DFT results

| Crystal | Space group | System | Method | Formation energy ΔE_f of a 5 nm nanocrystal, based on slabs optimized with a machine-learning force field alone [eV atom⁻¹] |
|---|---|---|---|---|
| EuAl2Ge2 | P-3m1 | face: (0 0 1) | r2SCAN+rVV10, with faces that PET-OMat relaxed and DFT didn't | -0.405 |
| La2Os2I | P-6m2 | face: (0 0 1) | r2SCAN, with faces that PET-OMat relaxed and DFT didn't | -0.565 |
| yttrium oxide | R-3c, No. 167 | - | r2SCAN, with faces that PET-OMat relaxed and DFT didn't | -3.689 |
| copper(I) sulfate | Fddd, No. 70 | face: (0 1 0) | r2SCAN, with faces that PET-OMat relaxed and DFT didn't | -0.956 |